Computed values

1. monoclinic In2Cd2Te5 (C2): r2SCAN+rVV10 net magnetic moment 0.00 μB/atom
2. BaRhSi (P4/nmm): r²SCAN (remark: the magnetic order is undecided) net magnetic moment 0.12 μB/atom
3. NiRhAl2 (P4/mmm): r2SCAN+rVV10 net magnetic moment 0.00 μB/atom
4. triclinic ordered K0.5Na0.5AgZnSiO4 (P1): r²SCAN net magnetic moment 0.00 μB/atom
5. trigonal BiHf6N2 (P-31m): r²SCAN (remark: the magnetic order is undecided) net magnetic moment 0.03 μB/atom
6. BaCdOTe (R3m): HSE06+D3 net magnetic moment 0.00 μB/atom
7. orthorhombic RhGe2 (Cmce): r²SCAN net magnetic moment 0.00 μB/atom
8. monoclinic W2Cu3K3S7 (P21): r²SCAN net magnetic moment 0.00 μB/atom
9. monoclinic Ni2Co5 (C2/m): r²SCAN net magnetic moment 1.51 μB/atom
10. monoclinic Zr2MgO5 (C2/c): r²SCAN net magnetic moment 0.00 μB/atom
11. orthorhombic Ti11PdO24 (C222): r2SCAN+U net magnetic moment 0.00 μB/atom
12. ZrGe2 (Cmmm): r²SCAN net magnetic moment 0.00 μB/atom
13. Sc2Rh3Bi2 (I4/mmm): r²SCAN net magnetic moment 0.00 μB/atom
14. tetragonal Cu6Ni8Co (I4/m): r²SCAN net magnetic moment 0.43 μB/atom
15. AcHO (P4/nmm): r²SCAN net magnetic moment 0.00 μB/atom
16. orthorhombic Sn4RhY5 (Cmcm): r²SCAN net magnetic moment 0.00 μB/atom